First-principles data

3R-MoSeS (R3m), Se vacancy, in the growth that favours it most by r²SCAN+rVV10 with HSE06 band edges -> midgap formation energy 1.56 eV